Simulation summary

[r²SCAN molecular dynamics] InGaZnO4, struck O lattice atom, layered, Ga/Zn-ordered structure, axes b < a < c, bonded to 3 In and 1 Zn, 182-atom cell at 0 K, kicked about 3° off [010], 43° from pointing at a bonded neighbour, on a line that passes 0.2 Å from the O atom 3.3 Å ahead (remark: this method missed its lab check in oxides; may be off, as a trajectory didn't conserve energy well; may depend on the k-points and the cell's size): threshold displacement energy for any permanent damage = 13.7 eV, Ed (Frenkel defect, not necessarily of the primary knock-on atom) = 13.7 eV